r2SCAN+SOC gives ordered ScP0.25As0.75 (space group Cmmm) (-3% axial strain in the [010] direction) a volume per atom of 19.7 Å^3/atom.
GGA-PBEsol predicts that Sn6STe5 (space group P-3m1) (pressure: 2 GPa) has a lowest Γ-point phonon frequency excluding acoustic modes (imaginary reported as negative) of 34.18 cm⁻¹.
HSE predicts that Na2TiCrSe4 (space group P2/m) (remark: doubtful) has a calculated band-gap energy of 1.07 eV.
GGA-PBEsol predicts that Ti2CuB2 (space group Cmmm) has an elastic-constant Debye temperature TD of 771.5 K.
GGA-PBEsol gives RhCuAl4 (space group P4/mcc) a density of 5.003 g/cc, an average nearest-neighbour interatomic distance of 2.531 Å, an a of 5.855 Å, a lattice constant c of 5.314 Å and an average distance from the Rh site to its 10 nearest neighbors of 2.554 Å.
GGA-PBEsol gives Al2BiSbO8 (space group Cmmm) (remark: without LO-TO splitting) a highest Γ-point phonon frequency of 756 cm⁻¹.
BEEF-vdW gives BaSr3Sn2S8 (space group C2) a volume per atom of 29.6 Å^3/atom.
GGA-PBEsol gives CaLaAsS (space group R3m) a lowest Γ-point phonon frequency excluding acoustic modes (imaginary reported as negative) of 119.1 cm⁻¹.
r²SCAN predicts that CuAu-ordered Ga0.5Al0.5N (space group P-4m2) (pressure: 4 GPa) has a CBM effective mass of 0.27 m₀.
GGA-PBEsol predicts that Zr2VAuN (space group P4/mmm) has a volume per atom of 15.4 Å^3/atom.
PET-OMat-S (machine-learned potential) predicts that Mg6SiO8 (space group Fm-3m) has a lowest Γ-point phonon frequency excluding acoustic modes (imaginary reported as negative) of 208.7 cm⁻¹, a κl,avg (300 K) of 13.96 W/(m K) and an isotopically pure lattice thermal conductivity κ_pure at 300 K, averaged over x, y and z of 14.34 W/(m K).
r²SCAN gives CsPbO6I (space group P312) (at 5 GPa) a volume per atom of 17.5 Å^3/atom.
r²SCAN predicts that BeCd4S2Se3 (space group R3m) has an E_form of -0.73 eV per atom.
rVV10 gives Ba2Sc2AsP (space group Imma) (remark: doubtful: it includes the strain energy of another functional's geometry) an E_form of -0.91 eV per atom.
PET-OMat-S (machine-learned potential) gives ordered Sn1.5Si1.5Pb (space group P3m1) (remark: without LO-TO splitting) a highest Γ-point phonon frequency of 303 cm⁻¹.
vdW-DF gives TiMo5Ir2 (space group P-4m2) a D(E) averaged from about 0.2 eV below to about 0.2 eV above EF of 1.039 states/eV per atom.